First-principles data

r2SCAN gives wurtzite cadmium(II) telluride (-1.6% biaxial strain in the (10-10) plane) an average electron effective mass of 0.10 m₀. In experiments on unstrained CdTe (F-43m), the electron mass is 0.11 m_e (density-of-states).

r²SCAN+D3(BJ) predicts that AlB₃N₄ [Imm2] has an average electron effective mass of 0.70 m₀.

optB86b-vdW gives tungsten lead oxide (WPbO₄) [P2₁3] an average electron effective mass of 3.20 m₀.

HSE12 gives Li₂GeTe₃ [Cm] (Cm order) an average electron effective mass of 0.21 m₀.

LDA predicts that C₂P₂Te₃ [Pnma] has an average electron effective mass of 0.43 m₀.

HSE06+D3(BJ) gives C₁₂H₄Cl₄S₄ [P2₁/c] an average electron effective mass of 7.83 m₀.

PBEsol gives Tl2MgFCl3 [Immm] an average electron effective mass of 0.36 m₀.

HSE06 predicts that MgInAlTe4 [I-4] has an average electron effective mass of 0.43 m₀.

r2SCAN predicts that magnesium cadmium mercury telluride (Mg₂CdHgTe₄) [I-4] (+3% biaxial strain in the (001) plane, other dimensions held) has an average electron effective mass of 0.14 m₀.

r2SCAN predicts that Pb₃STeSe [C2/m] (+2.4% biaxial strain in the (100) plane) has an average electron effective mass of 0.16 m₀.

TASK gives aluminum molybdenum oxide (Al₂MoO₆) [P-31m] an average electron effective mass of 2.44 m₀.

PBEsol gives PdZnC₄N₄ [P4₂/mcm] (at 3 GPa) an average electron effective mass of 1.49 m₀.

PBEsol gives calcium lanthanum zirconium oxide (CaLa₂ZrO₆) [R-3] (remark: doubtful) an average electron effective mass of 2.56 m₀.

HSE06+D3(BJ) predicts that CH₄N₂Se [P2₁2₁2] has an average electron effective mass of 1.19 m₀.

mBEEF predicts that dimorphite (tetraarsenic trisulfide) (-0.5% biaxial strain in the (001) plane) has an average electron effective mass of 1.28 m₀.

PBEsol predicts that H₄MnO₂Cl₂ [C2/m] (+1.5% uniaxial strain along [001]) (remark: not the ground state; doubtful) has an average electron effective mass of 2.31 m₀.

PBEsol predicts that PbZrO₃ (lead zirconium oxide) [Amm2] has an average electron effective mass of 0.34 m₀.

HSE06+D3 predicts that CaAt₂ (calcium astatide) [P-3m1] (+3% biaxial strain in the (0001) plane) has an average electron effective mass of 0.22 m₀.

HSE06+D3(BJ) predicts that C₃F₃BrN₂S₃ [P2₁/m] has an average electron effective mass of 3.45 m₀.

PBEsol gives AgInSe₂ (silver indium diselenide) [P4₂/m] (-1% uniaxial strain along [100]) an average electron effective mass of 0.40 m₀.

SG4 gives β-cristobalite silicon dioxide [I-42d] (+6.75% shear strain between [100] and [001]) an average electron effective mass of 0.56 m₀. Experimentally, SiO2 (amorphous) has an electron mass of 0.5 m_e (film, tunnelling effective mass, thermally grown thin oxide, Fowler-Nordheim tunnelling).

r2SCAN predicts that Ba₂Ca₂Zn₂AsPBi₂ [Cm] has an average electron effective mass of 0.32 m₀.

WC predicts that Si₂CN₄ [Aea2] (+1% uniaxial strain along [010]) has an average electron effective mass of 0.92 m₀.

r2SCAN predicts that LuCuO3 [Pbcm] has an average electron effective mass of 2.86 m₀.